Simulation summary

Q: What does RPBE give for a dangling bond of Ge3≡Ge• type near the Ge(111)/GeO2 interface (1.0 Å into the Ge from interface 1, total charge 0, reaction: Ge• + H2 → Ge-H + H) (remark: one path at one site in one model; the released atom ends up bonded, not free; may include a change elsewhere in the stack; the reactants have a lower arrangement; not checked against measurements)?
A: The ΔE_IS vs. DB⁰ + H2(g) is 0.72 eV.